First-principles data

formula; space group; case; functional; theoretical minimum direct band gap [eV]
ScAgSe2; P212121; (100) surface, 7.9 Å film; HISS+SOC; 2.893